Calculated properties

With HSE06 on r2SCAN geometries, we obtain for a Ga atom (bonded to 5 O; 3.60 Å from the defect) at an O vacancy holding two H (charge +2; as one H on metal and a hydroxyl; the missing O was bonded to 2 In and 2 Ga; nearest metals Ga at 1.8 Å, Ga at 1.9 Å, In at 2.7 Å, In at 3.2 Å and Ga at 3.5 Å) in amorphous In-Ga oxide (In:Ga = 2:1) (remark: such values missed their lab check; a learned potential made the glass; includes a lasting rearrangement of the glass) a ⁷¹Ga NMR quadrupolar coupling parameter C_Q of -20.2 MHz.
With LAK on r2SCAN geometries, we obtain for a Ga atom (neighbours O at 1.83, 1.85 and 1.96 Å; H at 1.59 Å; nearest metal Ga at 2.86 Å; 1.59 Å from the defect) at an O vacancy holding two H (charge +2; as one H on metal and a hydroxyl; the missing O was bonded to 1 In and 2 Ga; nearest metals Ga at 1.8 Å, In at 2.2 Å, Ga at 2.5 Å, Ga at 3.4 Å and Ga at 3.8 Å) in non-crystalline In–Ga–Zn oxide with [In]:[Ga]:[Zn] = 2:3:1 (remark: such values missed their lab check; a learned potential made the glass; the sign means little, as η is near 1) a ⁷¹Ga NMR quadrupolar coupling parameter C_Q of -23.6 MHz and an asymmetry ηQ of the quadrupole coupling tensor of 0.97.
With HSE06 on r2SCAN geometries, we obtain for a Ga atom (bonded to 4 O; 3.37 Å from the defect) at interstitial H (charge +1; as a hydroxyl; nearest metals Ga at 2.3 Å, Ga at 2.4 Å, Ga at 2.5 Å, Ga at 2.6 Å and Ga at 3.4 Å) in a-Ga-Zn-O (cation ratio Ga:Zn = 5:1) (remark: such values missed their lab check; a learned potential made the glass; includes a lasting rearrangement of the glass) a ⁷¹Ga NMR quadrupolar coupling parameter C_Q of 20.6 MHz.
With r2SCAN, we obtain for a Ga atom (bonded to 5 O; 2.52 Å from the defect) at interstitial H (charge +1; as a hydroxyl; nearest metals Ga at 2.4 Å, Ga at 2.5 Å, Ga at 2.6 Å, Ga at 3.0 Å and Ga at 3.4 Å) in a-In-Ga-O (cation ratio In:Ga = 1:5) (remark: such values missed their lab check; a learned potential made the glass) a ⁷¹Ga NMR quadrupolar coupling parameter C_Q of 27.6 MHz and an asymmetry ηQ of the quadrupole coupling tensor of 0.50.
Calculations on a Ga atom (bonded to 4 O; to 5 O without the defect; 2.27 Å from the defect) at an O vacancy holding two H (charge +2; as one H on metal and a hydroxyl; the missing O was bonded to 3 Ga; nearest metals Ga at 1.9 Å, Ga at 2.3 Å, Ga at 2.5 Å, Ga at 2.7 Å and Ga at 2.9 Å) in amorphous Ga₂O₃ (a-Ga₂O₃) with LAK on r2SCAN geometries (remark: such values missed their lab check; a learned potential made the glass) yield a ⁷¹Ga NMR quadrupolar coupling parameter C_Q of 24.1 MHz.
Calculations on a Ga atom (bonded to 4 O; 3.32 Å from the defect) at an O vacancy holding one H (charge +1; as H on metal; the missing O was bonded to 3 Ga; nearest metals Ga at 1.6 Å, Ga at 2.7 Å, Ga at 3.2 Å, Ga at 3.4 Å and Zn at 3.4 Å) in amorphous Ga-Zn oxide (Ga:Zn = 2:1) with LAK on r2SCAN geometries (remark: such values missed their lab check; a learned potential made the glass) yield a ⁷¹Ga NMR quadrupolar coupling parameter C_Q of -28.6 MHz.
Calculations on a Ga atom (bonded to 4 O; 3.45 Å from the defect) at interstitial H (charge +1; as a hydroxyl; nearest metals Ga at 2.4 Å, Ga at 2.4 Å, Ga at 2.8 Å, Zn at 3.0 Å and Ga at 3.1 Å) in non-crystalline In–Ga–Zn oxide with [In]:[Ga]:[Zn] = 1:4:1 with HSE06 on r2SCAN geometries (remark: such values missed their lab check; a learned potential made the glass) yield a ⁷¹Ga NMR quadrupolar coupling parameter C_Q of 19.4 MHz.
With r2SCAN, we obtain for a Ga atom (bonded to 5 O at 1.85 to 1.99 Å) in a-Ga-Zn-O (cation ratio Ga:Zn = 1:1) (pristine, quenched model 8) (remark: such values missed their lab check; a learned potential made the glass) a ⁷¹Ga NMR quadrupolar coupling parameter C_Q of 14.1 MHz and an asymmetry ηQ of the quadrupole coupling tensor of 0.82.